Simulation summary

hexagonal W2N3, sheet, 3 layers thick by r2SCAN+D3(BJ) -> work function Φ 7.18 eV
MgHfPtZn [F-43m] by hybrid DFT (HSE06) -> D(E) averaged from about 0.4 eV below to about 0.4 eV above EF 0.330 states/eV per atom